r2SCAN meta-GGA predicts that Ca7MgTa32O88 in P312 (no spin) has an average volume per atom of 12.8 Å³ per atom.
r2SCAN+rVV10 predicts that Ga7AlAs8 in F-43m has an elongation of the Wulff shape of 1, an ECS flatness of 1, a mean surface energy of the equilibrium morphology of 0.89 J m⁻², an E<sub>f</sub> of a 5 nm nanoparticle of -0.296 eV/atom and a degree of sphericity of the equilibrium crystal habit of 0.919.
rev-vdW-DF2 predicts that Bi4Sb2Se3 in P-3m1 has a magnetization M of 0.00 μ_B/atom.
an optimally tuned hybrid (PBE-based, with a spin-orbit correction) predicts that In3AlP4 in P-43m has a calculated lowest direct band gap minus fundamental band gap from the optimally tuned hybrid of 0.00 eV.
r2SCAN meta-GGA predicts that the Va<sub>N</sub><sup>0</sup> defect in Nb<sub>3</sub>GeN in Cmcm, orthorhombic (N-rich regime) has an energy of formation of 2.31 eV.
r2SCAN+rVV10 predicts that Sr<sub>8</sub>AuBi<sub>5</sub> in I-4, tetragonal has a magnetization M of 0.00 μ_B/atom.
r2SCAN+rVV10 gives CdZnSi<sub>2</sub>As<sub>4</sub> in I-4, tetragonal a magnetization M of 0.00 μ_B/atom.
r2SCAN meta-GGA predicts that W3B in Cmcm has a density of 17.59 g/cm3, an E<sub>compound</sub> − E<sub>competing</sub> phases of 77 meV per atom, an E<sub>coh</sub> per atom of 7.65 eV/atom and a Fermi-level density of states of 0.49 per eV per atom.
the study of a defect (r2SCAN, against HSE06's band edges) predicts that interstitial Na in Mg2SeS in P-4m2 has a mid-gap defect formation energy in the most favourable chemical-potential limit of 0.03 eV and an interstitial E<sub>f</sub> at E<sub>F</sub> = E<sub>g</sub>/2 (elemental chemical potential) of -0.48 eV.
r2SCAN meta-GGA gives the H<sub>i</sub> defect in Heusler Ni<sub>2</sub>MnSn in Fm-3m, cubic a binding energy for single-H insertion of -0.69 eV, a partial atomic volume of a single added H atom of 4.4 Å³ and a change in total magnetic moment of the cell on adding one H atom of 0.04 μ_B.
r2SCAN meta-GGA predicts that YPt<sub>3</sub>Al<sub>2</sub> in P6<sub>3</sub>/mmc, hexagonal has a ΔH<sub>f</sub> of -1.26 eV/atom.
r2SCAN meta-GGA predicts that the ZrTiIr(210) surface in Pnma, orthorhombic has a workfunction of 4.07 eV.
vdW-DF-cx predicts that AsTeSe<sub>2</sub> in P1, triclinic has a ΔH<sub>f</sub> of 0.03 eV/atom.
HSE06 hybrid DFT gives Pd<sub>2</sub>S<sub>3</sub> in Pmmn, orthorhombic a calculated bandgap of 1.04 eV.
r2SCAN+U+rVV10 predicts that CuGa<sub>2</sub>(SeO<sub>3</sub>)<sub>4</sub> in P2<sub>1</sub>/c, monoclinic has a density of 4.61 g/cm3 and an E<sub>compound</sub> − E<sub>competing</sub> phases of -15 meV per atom.
r2SCAN meta-GGA predicts that the Pd<sub>4</sub>Pt<sub>4</sub>Cd(301) surface in I4/mmm, tetragonal has a surface energy per unit area of 1.53 J m⁻².